First-principles data

| formula | system | functional | remark | log10 of the uptake rate on W(110) over that on Si3N4 (150 °C) | log10 of the uptake rate on W(110) over that on Si3N4 (250 °C) | log10 of the uptake rate on W(110) over that on Si3N4 (350 °C) |
|---|---|---|---|---|---|---|
| pristine W(110) compared with an amorphous Si$_3$N$_4$ surface carrying 4.3 NH$_2$ and 4.3 NH groups per nm² | initial uptake of dichlorobis(cyclopentadienyl)hafnium after the inhibitor bis(dimethylamino)dimethylsilane (100 Pa; a full layer wherever it stays), precursor gas at 10 Pa | transition-state theory on optB88-vdW//r²SCAN+rVV10 (no better than guessing on published processes) | r2SCAN+rVV10 missed its lab check on sticking probabilities; first steps on ideal surfaces, not a film's selectivity; one patch of a glass that a learned potential made; the reference surface relaxed to a lower form; the slab has a lower form; this approach missed its lab check on selectivity; uptake on W(110) may be too high | -10.3 | -8.7 | -7.4 |